* a-In–Ga–Zn–O with cation ratio In:Ga:Zn = 4:1:1, In atom (bonded to 4 O; to 5 O without the defect; 2.38 Å from the defect) at an O vacancy (charge 0; the missing O was bonded to 2 In, 1 Ga and 1 Zn; nearest metals Ga at 1.3 Å, In at 2.0 Å, In at 2.4 Å, Zn at 2.5 Å and In at 3.5 Å): r²SCAN (remark: not checked against measurements; a learned potential made the glass; with the core hole its sign may differ) In 1s binding energy shift without final-state effects, relative to the In average in the defect-free film 0.44 eV, initial-state ΔBE(In 1s) vs. the same atom without the defect 0.34 eV
* a-In–Ga–Zn–O with cation ratio In:Ga:Zn = 2:1:1, In atom (bonded to 6 O; 3.84 Å from the defect) at an O vacancy holding one H (charge +1; as H on metal; the missing O was bonded to 1 In, 1 Ga and 1 Zn; nearest metals Zn at 1.7 Å, In at 2.1 Å, Ga at 2.5 Å, Ga at 3.0 Å and Zn at 3.6 Å): r²SCAN (remark: not checked against measurements; a learned potential made the glass; includes a lasting rearrangement of the glass; without the cell's charged background, about 0.2 eV higher per unit of positive charge; with the core hole its sign may differ) In 1s binding energy shift without final-state effects, relative to the In average in the defect-free film -0.21 eV, initial-state ΔBE(In 1s) vs. the same atom without the defect 0.39 eV
* underdense amorphous InGaZnO<sub>4</sub> of density 5.24 g/cm³, In atom (bonded to 6 O; 3.08 Å from the defect) at interstitial H (charge +1; as a hydroxyl; nearest metals Ga at 2.4 Å, Zn at 2.4 Å, In at 3.1 Å, Ga at 3.3 Å and Ga at 3.3 Å): r²SCAN (remark: not checked against measurements; a learned potential made the glass; without the cell's charged background, about 0.2 eV higher per unit of positive charge; with the core hole its sign may differ) In 1s binding energy shift without final-state effects, relative to the In average in the defect-free film -0.09 eV, initial-state ΔBE(In 1s) vs. the same atom without the defect 0.07 eV
* amorphous In-Zn-O with In:Zn = 1:2, In atom (bonded to 4 O and 1 H; to 5 O without the defect; 1.89 Å from the defect) at an O vacancy holding two H (charge +2; as one H on metal and a hydroxyl; the missing O was bonded to 2 In and 2 Zn; nearest metals Zn at 1.9 Å, In at 2.0 Å, In at 2.3 Å, Zn at 3.0 Å and Zn at 3.5 Å): r²SCAN (remark: not checked against measurements; a learned potential made the glass; without the cell's charged background, about 0.2 eV higher per unit of positive charge; with the core hole its sign may differ) In 1s binding energy shift without final-state effects, relative to the In average in the defect-free film 0.38 eV, initial-state ΔBE(In 1s) vs. the same atom without the defect 0.68 eV
* a-In–Ga–Zn–O with cation ratio In:Ga:Zn = 3:1:2, In atom (bonded to 5 O; 3.74 Å from the defect) at an O vacancy (charge +2; the missing O was bonded to 1 In, 1 Ga and 2 Zn; nearest metals Zn at 2.3 Å, In at 2.7 Å, Zn at 2.7 Å, Ga at 2.9 Å and Ga at 3.3 Å): r²SCAN (remark: not checked against measurements; a learned potential made the glass; without the cell's charged background, about 0.2 eV higher per unit of positive charge; with the core hole its sign may differ) In 1s binding energy shift without final-state effects, relative to the In average in the defect-free film -0.08 eV, initial-state ΔBE(In 1s) vs. the same atom without the defect -0.38 eV
* a-In–Ga–Zn–O with cation ratio In:Ga:Zn = 5:1:6, In atom (bonded to 5 O; 2.73 Å from the defect) at interstitial H (charge +1; as a hydroxyl; nearest metals Zn at 2.6 Å, In at 2.7 Å, In at 2.7 Å, In at 2.9 Å and Zn at 2.9 Å): r²SCAN (remark: not checked against measurements; a learned potential made the glass; without the cell's charged background, about 0.2 eV higher per unit of positive charge; with the core hole its sign may differ) In 1s binding energy shift without final-state effects, relative to the In average in the defect-free film 0.09 eV, initial-state ΔBE(In 1s) vs. the same atom without the defect 0.27 eV
* a-In–Ga–Zn–O with cation ratio In:Ga:Zn = 4:2:3, In atom (with a share of the trapped electrons; neighbours O at 2.08, 2.20, 2.34 and 2.37 Å; nearest metal In at 2.94 Å; 1.63 Å from the defect) at an O vacancy (charge 0; the missing O was bonded to 3 In; nearest metals In at 1.6 Å, In at 2.0 Å, In at 2.2 Å, Ga at 3.0 Å and Zn at 3.2 Å): r²SCAN (remark: not checked against measurements; a learned potential made the glass; with the core hole its sign may differ) In 1s binding energy shift without final-state effects, relative to the In average in the defect-free film 0.22 eV, initial-state ΔBE(In 1s) vs. the same atom without the defect 0.54 eV
* am-In<sub>2</sub>O<sub>3</sub>, In atom (with a share of the trapped electrons; neighbours O at 2.19, 2.21, 2.32, 2.36 and 2.38 Å; nearest metal In at 2.89 Å; 3.18 Å from the defect) at interstitial H (charge -1; as a hydroxyl; nearest metals In at 2.7 Å, In at 2.7 Å, In at 2.8 Å, In at 3.0 Å and In at 3.1 Å): r²SCAN (remark: not checked against measurements; a learned potential made the glass; it may ionize in a larger cell; metals trap two of the electrons, and in HSE06 such forms are almost never as stable as charge +1; without the cell's charged background, about 0.2 eV higher per unit of positive charge; with the core hole its sign may differ) In 1s binding energy shift without final-state effects, relative to the In average in the defect-free film 0.49 eV, initial-state ΔBE(In 1s) vs. the same atom without the defect 0.48 eV
* amorphous In-Ga-O with In:Ga = 3:1, In atom (bonded to 5 O; 3.92 Å from the defect) at an O vacancy holding one H (charge +1; as H on metal; the missing O was bonded to 1 In and 2 Ga; nearest metals Ga at 1.7 Å, In at 2.2 Å, Ga at 2.4 Å, Ga at 2.7 Å and Ga at 3.5 Å): r²SCAN (remark: not checked against measurements; a learned potential made the glass; without the cell's charged background, about 0.2 eV higher per unit of positive charge; with the core hole its sign may differ) In 1s binding energy shift without final-state effects, relative to the In average in the defect-free film 0.06 eV, initial-state ΔBE(In 1s) vs. the same atom without the defect 0.11 eV